transition-state theory on ωB97M-V//r2SCAN+rVV10 run on dehydrated surface of amorphous SiO₂ bearing strained, exposed Si centers and 1.4 free OH groups per square nanometer, reaction Mo(CO)6 → Mo(CO)5* + CO, 1.45 nm² slab cell, gas phase at 10 Pa (remark: r2SCAN+rVV10 missed its lab check on sticking probabilities; one patch of a glass that a learned potential made; the slab has a lower form) finished: Arrhenius activation energy E_a with the adsorbed state as initial state, T = 250 °C = 1.27 eV, log10 of the first-order rate constant for reaction of the adsorbed species, in s⁻¹, at 250 °C = 1.1, log k_b (base 10, backward reaction, s⁻¹) at 250 °C = 7.8, base-10 logarithm of the reactive sticking coefficient, 250 °C = -10.3